Calculated properties

crystal  symmetry  system  method  remark  result
hydroxylated wurtzite ZnO(0001) with 5.6 bridging OH per nm², in which 5.5 OH per nm² have been swapped for Br  -  A = 1.08 nm² per surface cell  HSE06//r²SCAN+rVV10  the polar slab has an unscreened field  shift of the vacuum level from the unmodified surface (against the potential deep in the slab) 3.15 eV
pair of neutral Hf and Pb atoms in vacuum  -  lowest state found, E_int/Vnn, with Vnn the nuclear repulsion energy  scalar-relativistic r²SCAN  not checked against measurements; lacks spin-orbit coupling, which matters here  screening function (2 Å apart) 8.38e-05; screening function (2.2 Å apart) 4.67e-07; screening function (2.4 Å apart) -3.99e-05
Ga-substituted wurtzite Al0.75Sc0.25N (16.7% cation-site substitution)  -  single-domain (0001) epitaxial film, +3% biaxial strain, alloy modeled by one Al28Sc12Ga8N48 SQS  r²SCAN+rVV10  -  clamped-ion piezoelectric constant e33 -0.40 C/m²; internal-strain part of the piezoelectric constant e33 3.29 C/m²; clamped-ion elastic constant C33 351 GPa
reaction Ru(PF3)* → Ru* + PF3* on Ru(0001) precovered with 5.9 CO per nm²  -  lateral cell area: 1.02 nm²  optB88-vdW//rev-vdW-DF2  the same calculation in rev-vdW-DF2 missed its lab check on clean surfaces' barriers  activation barrier from the adsorbed reactant 0.33 eV; reverse activation barrier from the separately adsorbed products 0.49 eV
hydroxylated α-cristobalite SiO2(101) (single silanols, 4.9 OH/nm²)  -  N atom (in C6H19GaN3; bonded to 2 C and Ga; accepting an H bond from O) of reacted Ga(NMe2)3 (turned into C6H19GaN3 (with H from the slab, on O)), surface coverage 0.61 nm⁻²  PBEsol ΔSCF on r²SCAN+rVV10 geometries  not checked against measurements; other products may be lower  core-level N 1s binding-energy shift (relative to N bonded to 2 C and Ga in gaseous Ga(NMe2)3) 0.81 eV
short-circuited Al(111)/Hf0.5Zr0.5O2(111)/Al(111) capacitor with the film in the ferroelectric Pca2_1 phase  -  thickness: 6 cation planes, alloy: ordered, electrodes: fcc Al strained to the film, model: abrupt single-domain, P reference: cubic fluorite, plane numbering: along P  r²SCAN+rVV10  not checked against measurements  mean cation Bader charge in cation plane 1 2.60 e; mean cation Bader charge in cation plane 2 2.67 e; mean cation Bader charge in cation plane 3 2.67 e; mean cation Bader charge in cation plane 4 2.67 e; mean cation Bader charge in cation plane 5 2.67 e; mean cation Bader charge in cation plane 6 2.47 e
In_Ta in a-Ta36Si14N50  -  averaged over sites  RPBE on r²SCAN geometries  not checked against measurements; a learned potential made the glass; other atoms move most in some hops; only 1 site gave a value; sites were chosen for an easy hop of the host's atom  barrier to hop into a neighbouring Ta vacancy 0.72 eV
one Rh atom on free-standing monolayer 1H-WS2 with two neighbouring empty S columns  -  where it lands, in a periodic sheet of 77 atoms  HSE06+rVV10 on r²SCAN+rVV10 geometries  -  highest filled level relative to the vacuum (on the atom's side) -5.85 eV; lowest empty level relative to the vacuum (on the atom's side) -4.61 eV
2×1-reconstructed Ge(001), otherwise H-terminated  -  reaction SiH2Cl2(g) → SiH2Cl* + Cl* (dissociative adsorption; SiH2Cl goes to the Ge atom and Cl to the Si atom) at the two atoms of one dimer (bare Ge and bare Si), lateral cell area of 2.56 nm²  HSE06-D3(BJ)//r²SCAN+rVV10  not checked against measurements  adsorption energy before reaction (negative if bound) -0.50 eV; reaction energy (from the separated reactants to the product) -2.18 eV
nitrogen-on-oxygen substitutional defect in InGaZnO4 (amorphous, 3 K/ps cooling)  -  charge -1, as a nitride ion, with N bonded to Ga at 1.87 Å, Zn at 1.94 Å, In at 2.07 Å, In at 2.15 Å  r2SCAN  a learned potential made the glass  highest harmonic wavenumber of the defect's atoms, with the host held 689 cm-1; Bader charge of that N -1.55 e
diamond-cubic germanium  No. 227  complex of silicon on a lattice site and tin on a lattice site, at the measured lattice, charge 0, C3v symmetry, local vibrational mode: the 2nd highest of 2, mainly a stretch of Sn-Si  r2SCAN  -  isotope shift of the harmonic wavenumber (³⁰Si in place of ²⁸Si at the defect's Si) -10.8 cm-1
atomic fluorine adsorbed on Al-terminated RuAl(100)  -  -  detailed balance with unit sticking on r²SCAN+rVV10//rev-vdW-DF2  the same calculation in rev-vdW-DF2 missed its lab check on binding energies  log10 of the desorption rate constant in s⁻¹ (200 °C) -46.0; log10 of the desorption rate constant in s⁻¹ (300 °C) -35.5; log10 of the desorption rate constant in s⁻¹ (400 °C) -28.1
clean NiAl(110)  -  aniline adsorbed, 0.92 nm² periodic slab, gas held at 10 Pa  transition-state theory on optB88-vdW//r²SCAN+rVV10  not checked against measurements  log10 of the equilibrium fractional coverage by the intact molecule, ignoring reactions (250 °C) -3.9
amorphous In-Ga-Zn oxide (In:Ga:Zn = 3:2:1)  -  In atom (bonded to 5 O; 2.86 Å from the defect) at an O vacancy (charge 0; the missing O was bonded to 2 In and 2 Ga; nearest metals In at 1.9 Å, Ga at 2.2 Å, In at 2.3 Å, Ga at 2.4 Å and In at 2.9 Å)  r2SCAN  not checked against measurements; a learned potential made the glass; with the core hole its sign may differ  initial-state In 1s binding-energy shift (relative to its element's mean in the defect-free film) 0.25 eV; initial-state In 1s binding-energy shift (relative to the same atom without the defect) -0.05 eV
the gas-phase dissociative ionization e⁻ + IrF(CO)3 → Ir(CO)3 + F⁺ + 2 e⁻  -  -  B2GP-PLYP-D3(BJ)//ωB97X-D3(BJ)  not checked against measurements  thermochemical threshold energy at 0 K 22.01 eV
Sc-doped polar orthorhombic HfO2 (Pca2₁) with Sc on 6.25% of cation sites and charge-compensating vacancies on 1.56% of O sites  -  (111)-oriented film, ε = -1% (biaxial), one Hf30Sc2O63 special quasirandom structure, monodomain, x1 along the long cell axis, x3 along P referenced to fluorite  r²SCAN+rVV10  not checked against measurements  piezoelectric constant d33,f of a clamped film (along its normal) -1.80 pm/V